Computed values

Q: What does r2SCAN give for Fe3ScB4 (space group Cmcm, No. 63)?
A: The worst-axis resistivity scaling figure of merit ρ0 × λ is 48.4 ×10⁻¹⁶ Ω m².